Calculated properties

Within HSE06@PBE, a two-dimensional structure of Bi2Te2Se (biaxial strain ε_∥ = +0.75%) is found to have an E_vac − E_CBM of 4.35 eV. Within LDA, Cd5Hg3S7Se (space group R3m) (+3% uniaxial strain along [0001]) is found to have a V/N of 25.0 Å³ per atom. Within r2SCAN, the La-Ga compound LaGa3 (space group Pm-3m) is found to have a lowest optical-branch frequency at the BZ center (negative for an imaginary mode) of -82.92 cm^-1. hexagonal GST-147 (space group P-3m1) (+0.5% (0001) biaxial strain) was studied in rev-vdW-DF2, where its lattice strain Δd/d_0 of the (0001) planes equals -0.534 %. ordered In0.75Al0.25P0.75As0.25 (space group Aem2) was studied in PET-OMAD-S (machine-learned potential), where its total energy with respect to the Cm-ordered phase equals 0.305 meV atom⁻¹. Ba2TiRuO6 (barium titanium ruthenium oxide) (space group P4/mmm) was studied in PBE, where its net spin moment equals 0.07 μB/atom. Within vdW-DF-C09, ordered GeS0.5Se0.5 (space group Pmm2) is found to have a V/N of 21.7 Å³ per atom. ZrSi3C2Ge2 (space group P3m1) (at 4 GPa) was studied in PBE, where its computed energy gap equals 0.00 eV. Within PBE, TmFeB4 (thulium iron boride) (space group Pbam) is found to have a V/N of 9.2 Å³ per atom. Within PBEsol, CdHgZn2Se4 (space group P3m1) (+2% biaxial strain in the (0001) plane) is found to have a lattice strain Δd/d_0 of the (0001) planes of -1.468 %. Ta4FeGe3 (tantalum iron germanide) (space group I4/mcm) was studied in PBE, where its net spin moment equals 0.30 μB/atom. Within PBE+U, Li3Cr3FeO8 (lithium chromium iron oxide) (space group P-1) is found to have a V/N of 9.8 Å³ per atom. Within PBE+D3(BJ), HfTe2 (space group P-3m1) is found to have a V/N of 28.5 Å³ per atom. B3P2Sb (space group Imm2) was studied in revPBE+D3(BJ), where its V/N equals 13.0 Å³ per atom. Within r2SCAN, HfNi2Si2 (hafnium nickel silicide) (space group I4/mmm) (uniaxial strain ε = -1% along [001]) is found to have an electronic density of states near the Fermi level (within about 0.2 eV) of 0.467 states/eV per atom. Within LDA, chromium(VI) oxide (space group Ama2) (-0.8% (010) biaxial strain) (remark: doubtful) is found to have a conduction-band effective mass of 5.25 m_e.